Relaxed structures from a DFT study of the etch step (*NH)(*O)Si(OH)2 + H2O(g) → (*O)Si(OH)3 + *NH2 (H2O breaking the Si-N back bond, with a neighbouring group of the surface as the proton's relay; once the site has reacted with 1 H2O) on amorphous Si2N2O with 1.7 NH2, 3.4 OH and 3.4 NH per nm²

They can include metastable forms, forms that only their symmetry keeps from distorting, and reference structures, such as a clean host or a free molecule. Many lattices were held, and may come from another functional. Learned potentials proposed many of the starting structures, and made any amorphous part.

A slab (28 H, 38 N, 20 O and 35 Si atoms), relaxed in r2SCAN+rVV10 with the first 43 atoms held:
121
Lattice="10.922 0 0 0.0679 10.7905 0 0 0 25" pbc="T T F"
H 0.708 9.594 6
H 10.115 7.177 6.79
N 0.896 10.101 6.853
H 7.609 5.787 6.981
H 4.85 7.588 7.139
H 3.106 3.447 7.18
H 0.412 4.178 7.151
H 6.426 8.573 7.28
H 3.903 5.499 7.486
H 7.761 3.693 7.649
O 9.733 1.228 7.785
H 4.053 0.94 7.923
N 7.094 8.241 7.956
Si 10.594 10.637 7.956
N 2.712 3.195 8.079
Si 4.576 6.609 8.206
Si 7.427 6.565 8.23
Si 10.137 7.73 8.165
N 9.49 9.339 8.226
N 7.232 0.273 8.261
Si 1.631 9.395 8.302
H 3.095 9.39 8.338
N 7.762 3.069 8.437
Si 1.142 3.917 8.402
H 6.286 0.528 8.525
Si 8.35 1.501 8.583
N 0.922 7.84 8.628
Si 3.59 1.934 8.909
Si 7.85 9.495 8.861
N 6.018 6.035 9.082
N 8.939 6.819 9.06
N 0.775 10.541 9.269
N 3.588 7.161 9.469
O 0.424 2.97 9.571
N 1.164 5.246 9.554
Si 1.85 6.815 9.665
O 4.874 2.335 9.835
O 2.588 1.441 10.069
Si 8.107 3.356 10.133
N 8.503 1.684 10.305
N 9.365 4.446 10.44
Si 9.002 6.091 10.548
Si 0.161 4.258 10.594
Si 1.463 0.429 10.615
N 7.662 9.666 10.616
Si 6.154 5.458 10.713
N 6.689 3.829 10.952
Si 3.834 7.158 11.189
Si 7.78 0.542 11.263
Si 5.576 2.562 11.283
N 7.5 6.339 11.329
O 10.326 6.605 11.313
O 2.441 10.007 11.279
N 2.103 7.234 11.351
O 4.783 5.862 11.483
N 0.449 1.021 11.908
N 6.279 1.113 11.967
Si 1.796 8.749 12.079
N 0.133 9.08 12.115
O 4.415 8.338 12.156
O 4.588 3.347 12.276
Si 7.962 9.227 12.327
N 0.375 4.009 12.352
N 8.814 10.735 12.544
Si 10.405 7.616 12.597
Si 10.478 10.597 12.712
Si 0.822 2.415 12.882
Si 7.925 6.446 12.967
N 8.798 7.917 12.974
N 2.444 2.279 13.332
Si 5.919 0.197 13.45
N 6.632 9.357 13.422
Si 3.699 3.389 13.594
Si 3.987 8.991 13.642
Si 10.616 5.048 13.729
N 8.87 5.178 13.658
N 0.332 6.691 13.748
N 2.332 8.603 13.722
N 4.29 10.703 13.7
O 3.389 4.879 14.141
N 6.748 6.469 14.179
O 10.921 2.119 14.287
O 10.74 10.437 14.341
Si 3.246 1.146 14.394
O 6.585 1.023 14.703
Si 6.456 8.111 14.694
O 6.783 3.703 14.771
Si 1.426 7.562 14.782
N 4.359 2.421 14.867
Si 7.614 5.096 14.892
N 4.793 8.342 15.006
Si 0.356 0.846 15.249
Si 5.995 2.399 15.347
N 0.041 4.559 15.324
N 2.045 0.682 15.518
H 4.296 7.613 15.509
H 0.143 3.592 15.569
H 10.866 9 15.583
H 0.712 5.119 15.828
Si 3.316 5.181 15.757
N 2.411 6.615 15.846
O 0.607 8.39 15.936
O 7.365 8.404 16.015
H 2.334 0.006 16.222
H 7.843 7.616 16.327
H 4.664 9.705 16.31
O 4.8 5.394 16.419
H 2.942 3.124 16.478
N 8.197 5.456 16.456
O 2.566 4.005 16.617
H 9.183 5.221 16.56
O 10.471 0.928 16.654
H 2.27 6.963 16.79
H 5.129 4.601 16.879
O 4.474 10.373 17.009
N 6.069 2.54 17.058
H 7.66 5.18 17.267
H 0.062 1.134 17.438
H 5.522 1.829 17.534
H 6.999 2.55 17.463
H 5.009 10.068 17.749

A slab (28 H, 38 N, 20 O and 35 Si atoms), relaxed in r2SCAN+rVV10 with the first 43 atoms held:
121
Lattice="10.922 0 0 0.0679 10.7905 0 0 0 25" pbc="T T F"
H 0.708 9.594 6
H 10.115 7.177 6.79
N 0.896 10.101 6.853
H 7.609 5.787 6.981
H 4.85 7.588 7.139
H 3.106 3.447 7.18
H 0.412 4.178 7.151
H 6.426 8.573 7.28
H 3.903 5.499 7.486
H 7.761 3.693 7.649
O 9.733 1.228 7.785
H 4.053 0.94 7.923
N 7.094 8.241 7.956
Si 10.594 10.637 7.956
N 2.712 3.195 8.079
Si 4.576 6.609 8.206
Si 7.427 6.565 8.23
Si 10.137 7.73 8.165
N 9.49 9.339 8.226
N 7.232 0.273 8.261
Si 1.631 9.395 8.302
H 3.095 9.39 8.338
N 7.762 3.069 8.437
Si 1.142 3.917 8.402
H 6.286 0.528 8.525
Si 8.35 1.501 8.583
N 0.922 7.84 8.628
Si 3.59 1.934 8.909
Si 7.85 9.495 8.861
N 6.018 6.035 9.082
N 8.939 6.819 9.06
N 0.775 10.541 9.269
N 3.588 7.161 9.469
O 0.424 2.97 9.571
N 1.164 5.246 9.554
Si 1.85 6.815 9.665
O 4.874 2.335 9.835
O 2.588 1.441 10.069
Si 8.107 3.356 10.133
N 8.503 1.684 10.305
N 9.365 4.446 10.44
Si 9.002 6.091 10.548
Si 0.161 4.258 10.594
Si 1.466 0.433 10.616
N 7.659 9.663 10.61
Si 6.156 5.455 10.715
N 6.682 3.825 10.952
Si 3.829 7.156 11.175
Si 7.769 0.545 11.261
Si 5.55 2.575 11.316
N 7.506 6.331 11.331
O 10.323 6.63 11.289
N 2.1 7.237 11.346
O 2.443 9.997 11.265
O 4.786 5.873 11.49
N 0.509 1.036 11.947
N 6.26 1.098 11.969
O 4.424 8.353 12.123
Si 1.763 8.751 12.058
N 0.109 9.099 12.102
N 0.406 4.018 12.338
Si 7.981 9.215 12.301
O 4.631 3.351 12.384
N 8.813 10.733 12.532
Si 10.401 7.621 12.587
Si 10.482 10.624 12.718
Si 0.893 2.455 12.914
Si 7.974 6.394 12.961
N 8.794 7.904 12.982
N 6.635 9.317 13.391
Si 5.937 0.172 13.452
N 2.5 2.395 13.46
Si 3.924 9.03 13.551
Si 10.66 5.047 13.736
N 8.916 5.159 13.668
N 0.338 6.695 13.703
N 2.305 8.618 13.696
Si 3.805 3.494 13.776
N 4.309 10.679 13.772
N 6.77 6.402 14.142
O 0.02 2.133 14.285
O 10.704 10.463 14.35
Si 3.28 1.189 14.446
O 3.645 4.985 14.364
H 4.512 7.068 14.46
Si 6.528 8.046 14.6
O 6.624 0.917 14.718
O 7.018 3.506 14.652
Si 1.415 7.525 14.775
N 4.739 8.021 14.786
Si 7.618 5.003 14.89
N 4.452 2.377 14.958
Si 0.357 0.865 15.246
N 0.155 4.578 15.313
Si 6.118 2.34 15.36
N 2.05 0.611 15.49
H 10.868 9.037 15.46
H 0.099 3.619 15.602
H 0.969 5.041 15.716
N 2.308 6.547 15.809
H 4.41 8.004 15.773
O 0.583 8.431 15.866
O 7.22 8.382 16.021
H 2.281 10.515 15.963
O 5.333 4.83 16.137
Si 3.682 5.434 16.093
N 8.224 5.411 16.437
H 7.672 7.603 16.4
H 9.24 5.313 16.474
O 10.489 0.984 16.657
H 2.127 6.956 16.726
H 3.308 3.368 16.765
O 2.914 4.23 16.945
H 5.516 4.349 16.958
N 6.421 2.372 17.056
H 7.796 4.98 17.245
O 4.231 6.72 17.152
H 7.393 2.197 17.293
H 0.106 1.099 17.443
H 5.096 6.526 17.525
H 5.857 1.743 17.615

A slab (28 H, 38 N, 20 O and 35 Si atoms), relaxed in r2SCAN+rVV10 with the first 43 atoms held:
121
Lattice="10.922 0 0 0.0679 10.7905 0 0 0 25" pbc="T T F"
H 0.708 9.594 6
H 10.115 7.177 6.79
N 0.896 10.101 6.853
H 7.609 5.787 6.981
H 4.85 7.588 7.139
H 3.106 3.447 7.18
H 0.412 4.178 7.151
H 6.426 8.573 7.28
H 3.903 5.499 7.486
H 7.761 3.693 7.649
O 9.733 1.228 7.785
H 4.053 0.94 7.923
N 7.094 8.241 7.956
Si 10.594 10.637 7.956
N 2.712 3.195 8.079
Si 4.576 6.609 8.206
Si 7.427 6.565 8.23
Si 10.137 7.73 8.165
N 9.49 9.339 8.226
N 7.232 0.273 8.261
Si 1.631 9.395 8.302
H 3.095 9.39 8.338
N 7.762 3.069 8.437
Si 1.142 3.917 8.402
H 6.286 0.528 8.525
Si 8.35 1.501 8.583
N 0.922 7.84 8.628
Si 3.59 1.934 8.909
Si 7.85 9.495 8.861
N 6.018 6.035 9.082
N 8.939 6.819 9.06
N 0.775 10.541 9.269
N 3.588 7.161 9.469
O 0.424 2.97 9.571
N 1.164 5.246 9.554
Si 1.85 6.815 9.665
O 4.874 2.335 9.835
O 2.588 1.441 10.069
Si 8.107 3.356 10.133
N 8.503 1.684 10.305
N 9.365 4.446 10.44
Si 9.002 6.091 10.548
Si 0.161 4.258 10.594
Si 1.465 0.432 10.614
N 7.655 9.666 10.614
Si 6.156 5.451 10.71
N 6.685 3.826 10.952
Si 3.832 7.136 11.182
Si 7.77 0.548 11.261
Si 5.547 2.582 11.311
N 7.501 6.338 11.324
O 10.322 6.619 11.303
N 2.104 7.235 11.348
O 2.448 9.998 11.267
O 4.779 5.846 11.476
N 0.475 1.023 11.922
N 6.27 1.116 11.975
Si 1.773 8.749 12.059
N 0.118 9.087 12.113
O 4.459 8.303 12.156
O 4.599 3.364 12.343
N 0.376 4.014 12.347
Si 7.978 9.223 12.31
N 8.81 10.736 12.536
Si 10.409 7.612 12.599
Si 10.477 10.612 12.717
Si 0.854 2.434 12.892
Si 7.943 6.428 12.957
N 8.799 7.912 12.98
N 2.473 2.326 13.364
N 6.641 9.344 13.416
Si 5.947 0.202 13.457
Si 3.954 9.02 13.553
Si 3.73 3.468 13.708
Si 10.612 5.047 13.744
N 8.861 5.179 13.682
N 0.351 6.677 13.72
N 2.333 8.608 13.689
N 4.318 10.682 13.727
N 6.721 6.462 14.124
O 10.934 2.112 14.274
O 10.7 10.443 14.349
Si 3.259 1.16 14.376
O 3.433 4.882 14.368
Si 6.522 8.08 14.633
O 6.62 0.969 14.73
O 6.788 3.636 14.673
Si 1.447 7.523 14.771
N 4.397 2.369 14.891
Si 7.539 5.055 14.879
N 4.763 8.272 14.99
Si 0.355 0.85 15.239
N 10.902 4.541 15.344
H 4.254 7.409 15.273
Si 6.035 2.361 15.373
N 2.05 0.608 15.456
H 10.873 9.003 15.48
H 10.434 3.674 15.572
H 0.936 4.442 15.685
N 2.49 6.695 15.824
H 4.652 8.905 15.785
O 0.612 8.412 15.87
O 7.293 8.387 16.023
H 2.297 10.559 16
H 2.933 3.05 16.148
Si 3.394 5.239 16.178
O 5.09 5.295 16.172
H 7.661 7.579 16.43
N 8.095 5.412 16.457
H 9.115 5.41 16.505
O 2.571 3.832 16.587
O 10.504 0.94 16.659
H 2.28 7.075 16.746
N 6.323 2.328 17.046
H 5.297 5.512 17.092
H 7.723 4.826 17.197
H 0.091 1.261 17.407
H 6.779 1.526 17.455
H 5.654 2.744 17.676
O 3.441 5.733 17.877
H 3.014 5.081 18.435

A slab (28 H, 38 N, 20 O and 35 Si atoms), relaxed in r2SCAN+rVV10 with the first 43 atoms held:
121
Lattice="10.922 0 0 0.0679 10.7905 0 0 0 25" pbc="T T F"
H 0.708 9.594 6
H 10.115 7.177 6.79
N 0.896 10.101 6.853
H 7.609 5.787 6.981
H 4.85 7.588 7.139
H 3.106 3.447 7.18
H 0.412 4.178 7.151
H 6.426 8.573 7.28
H 3.903 5.499 7.486
H 7.761 3.693 7.649
O 9.733 1.228 7.785
H 4.053 0.94 7.923
N 7.094 8.241 7.956
Si 10.594 10.637 7.956
N 2.712 3.195 8.079
Si 4.576 6.609 8.206
Si 7.427 6.565 8.23
Si 10.137 7.73 8.165
N 9.49 9.339 8.226
N 7.232 0.273 8.261
Si 1.631 9.395 8.302
H 3.095 9.39 8.338
N 7.762 3.069 8.437
Si 1.142 3.917 8.402
H 6.286 0.528 8.525
Si 8.35 1.501 8.583
N 0.922 7.84 8.628
Si 3.59 1.934 8.909
Si 7.85 9.495 8.861
N 6.018 6.035 9.082
N 8.939 6.819 9.06
N 0.775 10.541 9.269
N 3.588 7.161 9.469
O 0.424 2.97 9.571
N 1.164 5.246 9.554
Si 1.85 6.815 9.665
O 4.874 2.335 9.835
O 2.588 1.441 10.069
Si 8.107 3.356 10.133
N 8.503 1.684 10.305
N 9.365 4.446 10.44
Si 9.002 6.091 10.548
Si 0.161 4.258 10.594
Si 1.467 0.431 10.611
N 7.664 9.665 10.611
Si 6.158 5.452 10.712
N 6.685 3.826 10.952
Si 3.833 7.136 11.187
Si 7.774 0.545 11.261
Si 5.551 2.578 11.31
N 7.503 6.338 11.33
O 10.337 6.603 11.29
N 2.104 7.231 11.35
O 2.458 10 11.253
O 4.777 5.841 11.474
N 0.475 1.016 11.919
N 6.272 1.113 11.966
Si 1.789 8.756 12.047
N 0.129 9.082 12.087
O 4.431 8.289 12.181
O 4.598 3.371 12.342
Si 7.979 9.218 12.312
N 0.375 4.005 12.35
N 8.817 10.732 12.535
Si 10.415 7.611 12.569
Si 10.481 10.598 12.709
Si 0.848 2.42 12.893
Si 7.938 6.439 12.968
N 8.815 7.908 12.968
Si 5.935 0.172 13.436
N 2.468 2.312 13.36
N 6.642 9.324 13.394
Si 3.974 8.991 13.614
Si 3.731 3.432 13.704
Si 10.604 5.034 13.728
N 8.864 5.176 13.677
N 0.349 6.67 13.706
N 2.314 8.628 13.694
N 4.3 10.681 13.676
N 6.727 6.451 14.143
O 0.015 2.09 14.282
O 10.734 10.404 14.337
Si 3.267 1.135 14.355
O 3.391 4.827 14.414
O 6.618 0.944 14.706
O 6.78 3.625 14.656
Si 1.41 7.558 14.716
Si 6.433 8.076 14.656
N 4.402 2.346 14.881
Si 7.54 5.041 14.867
N 4.75 8.286 14.997
Si 0.364 0.817 15.231
Si 6.045 2.336 15.349
N 10.908 4.537 15.331
N 2.063 0.62 15.466
H 3.52 7.234 15.486
H 10.332 3.744 15.591
H 0.928 4.287 15.631
H 10.805 8.883 15.64
N 2.604 6.755 15.762
H 4.652 8.893 15.809
O 0.619 8.326 15.927
O 7.29 8.39 16.008
H 2.782 2.932 16.113
H 2.339 10.621 16.07
Si 3.358 5.098 16.178
O 5.029 5.119 16.273
H 7.623 7.581 16.432
N 8.067 5.33 16.469
H 9.079 5.427 16.541
O 2.488 3.725 16.581
O 10.51 0.862 16.654
H 2.385 7.099 16.701
N 6.37 2.292 17.021
H 7.744 4.657 17.156
H 5.249 5.409 17.166
H 0.063 1.253 17.391
H 6.756 1.439 17.401
H 5.711 2.713 17.658
O 3.197 5.677 17.828
H 2.869 4.984 18.404

A slab (28 H, 38 N, 20 O and 35 Si atoms), relaxed in r2SCAN+rVV10 with the first 43 atoms held:
121
Lattice="10.922 0 0 0.0679 10.7905 0 0 0 25" pbc="T T F"
H 0.708 9.594 6
H 10.115 7.177 6.79
N 0.896 10.101 6.853
H 7.609 5.787 6.981
H 4.85 7.588 7.139
H 3.106 3.447 7.18
H 0.412 4.178 7.151
H 6.426 8.573 7.28
H 3.903 5.499 7.486
H 7.761 3.693 7.649
O 9.733 1.228 7.785
H 4.053 0.94 7.923
N 7.094 8.241 7.956
Si 10.594 10.637 7.956
N 2.712 3.195 8.079
Si 4.576 6.609 8.206
Si 7.427 6.565 8.23
Si 10.137 7.73 8.165
N 9.49 9.339 8.226
N 7.232 0.273 8.261
Si 1.631 9.395 8.302
H 3.095 9.39 8.338
N 7.762 3.069 8.437
Si 1.142 3.917 8.402
H 6.286 0.528 8.525
Si 8.35 1.501 8.583
N 0.922 7.84 8.628
Si 3.59 1.934 8.909
Si 7.85 9.495 8.861
N 6.018 6.035 9.082
N 8.939 6.819 9.06
N 0.775 10.541 9.269
N 3.588 7.161 9.469
O 0.424 2.97 9.571
N 1.164 5.246 9.554
Si 1.85 6.815 9.665
O 4.874 2.335 9.835
O 2.588 1.441 10.069
Si 8.107 3.356 10.133
N 8.503 1.684 10.305
N 9.365 4.446 10.44
Si 9.002 6.091 10.548
Si 0.161 4.258 10.594
Si 1.476 0.426 10.613
N 7.665 9.648 10.594
Si 6.153 5.451 10.714
N 6.682 3.82 10.95
Si 7.774 0.525 11.239
Si 3.819 7.14 11.185
O 2.457 9.985 11.227
Si 5.571 2.553 11.306
N 7.502 6.322 11.344
O 10.34 6.615 11.269
N 2.09 7.225 11.352
O 4.77 5.841 11.484
N 6.251 1.061 11.91
N 0.55 1.042 11.968
Si 1.791 8.759 12.054
N 0.125 9.105 12.074
O 4.364 8.317 12.158
N 0.444 4.014 12.347
Si 7.969 9.193 12.285
O 4.703 3.319 12.446
Si 10.402 7.633 12.541
N 8.818 10.714 12.508
Si 10.487 10.625 12.693
Si 0.955 2.455 12.944
Si 7.966 6.407 12.98
N 8.804 7.896 12.957
N 6.604 9.253 13.326
Si 5.905 0.102 13.367
N 2.56 2.384 13.555
N 8.926 5.124 13.629
Si 10.679 5.056 13.723
N 0.296 6.727 13.706
N 2.26 8.669 13.716
Si 3.935 8.946 13.651
N 4.281 10.646 13.675
Si 3.962 3.326 13.872
N 6.806 6.375 14.218
O 0.085 2.132 14.32
O 10.701 10.47 14.325
Si 3.321 1.082 14.476
O 6.716 0.823 14.573
Si 6.421 8.036 14.624
O 6.947 3.48 14.705
O 4.03 4.715 14.756
Si 7.666 4.937 14.828
Si 1.277 7.673 14.766
N 4.769 8.227 14.94
N 4.554 2.189 15.036
Si 0.38 0.83 15.247
H 2.887 6.141 15.213
N 0.196 4.576 15.287
Si 6.254 2.143 15.431
N 2.067 0.579 15.543
H 10.666 9.066 15.545
H 0.258 3.613 15.555
H 4.312 7.578 15.567
H 0.89 5.164 15.747
N 2.174 6.635 15.729
O 7.376 8.347 15.928
O 0.438 8.499 15.905
H 2.296 10.503 16.052
H 7.371 9.271 16.204
Si 4.209 4.573 16.416
N 7.95 5.189 16.516
H 2.491 6.923 16.639
O 10.483 0.907 16.652
H 8.168 6.161 16.724
H 2.816 2.917 16.801
H 7.65 1.014 16.925
N 6.868 1.652 16.938
O 5.586 3.874 16.933
H 6.418 4.436 16.936
H 8.694 4.611 16.897
O 4.349 6.098 17.024
O 2.923 3.837 17.075
H 0.082 0.989 17.453
H 5.074 6.186 17.648
H 6.832 2.216 17.767

A slab (28 H, 38 N, 20 O and 35 Si atoms), relaxed in r2SCAN+rVV10 with the first 43 atoms held:
121
Lattice="10.922 0 0 0.0679 10.7905 0 0 0 25" pbc="T T F"
H 0.708 9.594 6
H 10.115 7.177 6.79
N 0.896 10.101 6.853
H 7.609 5.787 6.981
H 4.85 7.588 7.139
H 3.106 3.447 7.18
H 0.412 4.178 7.151
H 6.426 8.573 7.28
H 3.903 5.499 7.486
H 7.761 3.693 7.649
O 9.733 1.228 7.785
H 4.053 0.94 7.923
N 7.094 8.241 7.956
Si 10.594 10.637 7.956
N 2.712 3.195 8.079
Si 4.576 6.609 8.206
Si 7.427 6.565 8.23
Si 10.137 7.73 8.165
N 9.49 9.339 8.226
N 7.232 0.273 8.261
Si 1.631 9.395 8.302
H 3.095 9.39 8.338
N 7.762 3.069 8.437
Si 1.142 3.917 8.402
H 6.286 0.528 8.525
Si 8.35 1.501 8.583
N 0.922 7.84 8.628
Si 3.59 1.934 8.909
Si 7.85 9.495 8.861
N 6.018 6.035 9.082
N 8.939 6.819 9.06
N 0.775 10.541 9.269
N 3.588 7.161 9.469
O 0.424 2.97 9.571
N 1.164 5.246 9.554
Si 1.85 6.815 9.665
O 4.874 2.335 9.835
O 2.588 1.441 10.069
Si 8.107 3.356 10.133
N 8.503 1.684 10.305
N 9.365 4.446 10.44
Si 9.002 6.091 10.548
Si 0.161 4.258 10.594
Si 1.465 0.428 10.613
N 7.66 9.668 10.61
Si 6.159 5.462 10.718
N 6.691 3.832 10.951
Si 3.837 7.156 11.187
Si 7.775 0.544 11.262
Si 5.57 2.573 11.285
O 10.332 6.604 11.307
O 2.444 10.007 11.27
N 7.506 6.337 11.35
N 2.102 7.232 11.35
O 4.788 5.865 11.486
N 0.449 1.012 11.911
N 6.281 1.126 11.974
O 4.417 8.341 12.139
Si 1.811 8.75 12.076
N 0.146 9.078 12.144
O 4.569 3.37 12.251
Si 7.964 9.218 12.312
N 0.38 4.005 12.35
N 8.811 10.728 12.537
Si 10.417 7.606 12.597
Si 10.471 10.595 12.716
Si 0.833 2.41 12.872
Si 7.94 6.449 12.994
N 8.813 7.919 12.973
N 2.449 2.284 13.316
Si 5.914 0.186 13.438
N 6.627 9.345 13.391
Si 3.704 3.396 13.591
Si 4.012 8.971 13.645
Si 10.624 5.027 13.71
N 8.886 5.174 13.676
N 0.345 6.662 13.743
N 2.35 8.593 13.713
N 4.293 10.685 13.676
O 3.379 4.879 14.145
N 6.799 6.48 14.24
O 10.927 2.133 14.274
Si 3.253 1.138 14.355
O 10.682 10.462 14.366
O 6.594 0.966 14.729
O 6.771 3.674 14.65
Si 6.462 8.125 14.696
N 4.39 2.385 14.804
Si 1.463 7.536 14.752
Si 7.616 5.047 14.901
N 4.807 8.308 14.993
Si 0.365 0.872 15.238
Si 6.007 2.39 15.295
N 0.074 4.474 15.316
N 2.047 0.597 15.439
H 10.953 9.1 15.375
H 10.394 3.712 15.605
H 4.296 7.632 15.551
Si 3.234 5.132 15.776
N 2.42 6.636 15.846
O 0.585 8.437 15.835
O 7.459 8.489 15.945
H 10.826 5.244 15.964
H 2.311 10.535 15.956
H 1.502 3.959 16.112
H 7.593 9.435 16.071
O 2.412 3.95 16.52
N 8.117 5.062 16.518
O 4.685 5.254 16.51
O 10.518 0.965 16.666
H 8.797 5.765 16.809
H 2.151 6.873 16.798
H 5.034 4.413 16.862
N 6.115 2.596 16.998
H 10.662 7.478 16.996
H 7.364 5.027 17.194
H 0.127 1.285 17.4
H 7.044 2.698 17.389
H 5.568 1.969 17.574
O 10.378 6.727 17.563
H 9.99 7.127 18.345

A slab (28 H, 38 N, 20 O and 35 Si atoms), relaxed in r2SCAN+rVV10 with the first 43 atoms held:
121
Lattice="10.922 0 0 0.0679 10.7905 0 0 0 25" pbc="T T F"
H 0.708 9.594 6
H 10.115 7.177 6.79
N 0.896 10.101 6.853
H 7.609 5.787 6.981
H 4.85 7.588 7.139
H 3.106 3.447 7.18
H 0.412 4.178 7.151
H 6.426 8.573 7.28
H 3.903 5.499 7.486
H 7.761 3.693 7.649
O 9.733 1.228 7.785
H 4.053 0.94 7.923
N 7.094 8.241 7.956
Si 10.594 10.637 7.956
N 2.712 3.195 8.079
Si 4.576 6.609 8.206
Si 7.427 6.565 8.23
Si 10.137 7.73 8.165
N 9.49 9.339 8.226
N 7.232 0.273 8.261
Si 1.631 9.395 8.302
H 3.095 9.39 8.338
N 7.762 3.069 8.437
Si 1.142 3.917 8.402
H 6.286 0.528 8.525
Si 8.35 1.501 8.583
N 0.922 7.84 8.628
Si 3.59 1.934 8.909
Si 7.85 9.495 8.861
N 6.018 6.035 9.082
N 8.939 6.819 9.06
N 0.775 10.541 9.269
N 3.588 7.161 9.469
O 0.424 2.97 9.571
N 1.164 5.246 9.554
Si 1.85 6.815 9.665
O 4.874 2.335 9.835
O 2.588 1.441 10.069
Si 8.107 3.356 10.133
N 8.503 1.684 10.305
N 9.365 4.446 10.44
Si 9.002 6.091 10.548
Si 0.161 4.258 10.594
Si 1.465 0.428 10.614
N 7.658 9.67 10.612
Si 6.157 5.463 10.717
N 6.691 3.833 10.951
Si 3.835 7.161 11.188
Si 7.776 0.547 11.266
Si 5.57 2.573 11.285
N 7.504 6.338 11.347
O 10.329 6.599 11.313
O 2.442 10.006 11.273
N 2.101 7.233 11.35
O 4.79 5.873 11.488
N 0.45 1.014 11.911
N 6.283 1.131 11.982
O 4.411 8.348 12.142
Si 1.804 8.75 12.079
N 0.139 9.078 12.129
O 4.569 3.375 12.247
N 0.381 4.002 12.349
Si 7.967 9.222 12.314
N 8.812 10.731 12.539
Si 10.416 7.609 12.599
Si 10.474 10.594 12.717
Si 0.833 2.406 12.878
Si 7.937 6.448 12.989
N 8.81 7.919 12.975
N 2.451 2.285 13.322
N 6.632 9.353 13.399
Si 5.916 0.195 13.451
Si 3.707 3.395 13.589
Si 3.994 8.98 13.645
Si 10.626 5.031 13.695
N 8.886 5.177 13.671
N 0.344 6.666 13.744
N 2.335 8.6 13.719
N 4.294 10.691 13.684
O 3.384 4.879 14.142
N 6.793 6.48 14.234
O 10.931 2.127 14.28
Si 3.255 1.143 14.366
O 10.696 10.45 14.357
O 6.596 0.971 14.745
O 6.816 3.676 14.735
Si 6.445 8.125 14.678
N 4.402 2.392 14.8
Si 1.445 7.547 14.775
Si 7.636 5.069 14.916
N 4.794 8.305 14.984
Si 0.365 0.856 15.24
Si 6.009 2.391 15.328
N 0.083 4.475 15.299
N 2.051 0.598 15.449
H 4.27 7.618 15.517
H 10.88 9.008 15.513
H 10.393 3.729 15.61
Si 3.224 5.124 15.769
N 2.441 6.638 15.841
H 10.851 5.263 15.923
O 0.587 8.381 15.901
O 7.418 8.47 15.965
H 2.318 10.537 15.967
H 1.502 3.931 16.091
H 7.58 9.411 16.1
O 2.407 3.937 16.507
O 4.673 5.224 16.523
N 8.195 5.209 16.517
O 10.503 0.955 16.657
H 8.779 6.029 16.653
H 2.227 6.926 16.793
H 5.028 4.374 16.863
N 6.063 2.6 17.03
H 7.473 5.285 17.234
H 0.112 1.171 17.428
H 6.968 2.746 17.463
H 5.504 1.984 17.606
H 6.656 7.515 17.602
H 5.55 6.464 17.678
O 6.249 6.878 18.208

A slab (28 H, 38 N, 20 O and 35 Si atoms), relaxed in r2SCAN+rVV10 with the first 43 atoms held:
121
Lattice="10.922 0 0 0.0679 10.7905 0 0 0 25" pbc="T T F"
H 0.708 9.594 6
H 10.115 7.177 6.79
N 0.896 10.101 6.853
H 7.609 5.787 6.981
H 4.85 7.588 7.139
H 3.106 3.447 7.18
H 0.412 4.178 7.151
H 6.426 8.573 7.28
H 3.903 5.499 7.486
H 7.761 3.693 7.649
O 9.733 1.228 7.785
H 4.053 0.94 7.923
N 7.094 8.241 7.956
Si 10.594 10.637 7.956
N 2.712 3.195 8.079
Si 4.576 6.609 8.206
Si 7.427 6.565 8.23
Si 10.137 7.73 8.165
N 9.49 9.339 8.226
N 7.232 0.273 8.261
Si 1.631 9.395 8.302
H 3.095 9.39 8.338
N 7.762 3.069 8.437
Si 1.142 3.917 8.402
H 6.286 0.528 8.525
Si 8.35 1.501 8.583
N 0.922 7.84 8.628
Si 3.59 1.934 8.909
Si 7.85 9.495 8.861
N 6.018 6.035 9.082
N 8.939 6.819 9.06
N 0.775 10.541 9.269
N 3.588 7.161 9.469
O 0.424 2.97 9.571
N 1.164 5.246 9.554
Si 1.85 6.815 9.665
O 4.874 2.335 9.835
O 2.588 1.441 10.069
Si 8.107 3.356 10.133
N 8.503 1.684 10.305
N 9.365 4.446 10.44
Si 9.002 6.091 10.548
Si 0.161 4.258 10.594
Si 1.475 0.425 10.613
N 7.664 9.646 10.59
Si 6.154 5.448 10.714
N 6.685 3.82 10.948
Si 7.775 0.524 11.237
Si 3.819 7.13 11.187
O 2.456 9.983 11.223
Si 5.569 2.557 11.303
O 10.342 6.606 11.277
N 7.504 6.315 11.351
N 2.088 7.223 11.351
O 4.768 5.829 11.476
N 6.257 1.07 11.908
N 0.538 1.036 11.963
Si 1.796 8.758 12.054
N 0.129 9.099 12.099
O 4.372 8.292 12.171
Si 7.976 9.189 12.278
O 4.694 3.332 12.425
N 0.428 4.013 12.36
N 8.821 10.709 12.499
Si 10.407 7.623 12.552
Si 10.484 10.623 12.704
Si 0.948 2.444 12.937
Si 7.956 6.403 12.993
N 8.808 7.89 12.955
N 6.612 9.266 13.31
Si 5.908 0.107 13.355
N 2.555 2.351 13.504
N 4.289 10.633 13.644
Si 10.65 5.045 13.714
N 8.894 5.128 13.692
N 0.302 6.703 13.716
N 2.269 8.661 13.71
Si 3.946 8.938 13.658
Si 3.937 3.308 13.844
N 6.789 6.421 14.218
O 0.089 2.158 14.322
O 10.671 10.499 14.342
Si 3.312 1.06 14.437
O 6.75 0.829 14.56
Si 6.441 8.082 14.626
O 3.942 4.676 14.732
O 6.852 3.569 14.83
Si 1.288 7.672 14.763
Si 7.603 5.014 14.92
N 4.559 2.153 14.961
N 4.796 8.281 14.97
Si 0.391 0.853 15.249
H 3.06 6.39 15.238
N 0.214 4.538 15.304
Si 6.232 2.14 15.381
N 2.066 0.53 15.485
H 10.634 9.053 15.501
H 10.651 3.717 15.642
H 4.393 7.64 15.641
N 2.26 6.731 15.751
H 0.038 5.318 15.933
O 7.435 8.407 15.896
O 0.39 8.472 15.874
H 2.282 10.439 15.97
H 7.459 9.338 16.143
H 1.724 4.303 16.23
Si 3.913 4.595 16.412
N 7.894 5.335 16.562
O 10.519 0.962 16.666
H 2.52 7.076 16.662
H 8.269 6.242 16.813
O 2.454 4.101 16.874
O 4.521 6.047 16.901
H 7.551 1.11 16.995
N 6.76 1.737 16.953
O 4.957 3.624 17.226
H 8.181 4.606 17.198
H 5.421 5.947 17.241
H 0.147 1.116 17.437
H 4.593 2.745 17.377
H 6.788 2.425 17.686
